First-principles data

When Y6TaO12 [R-3] is calculated with r²SCAN, the minimum Ta–O interatomic distance is 2.00 Å and the minimum Y–O interatomic distance is 2.22 Å. We ran r²SCAN shifted to the HSE06 gap on ordered Rb0.25K0.75H [Pm-3m] and found that its photon energy hν at the 10 per micron onset of direct absorption is 4.46 eV, its absorption coefficient at 589 nm from direct transitions is 0.00 per μm and its η_max of an ideal 0.5 μm thick solar cell (direct transitions only) is 0.0 %.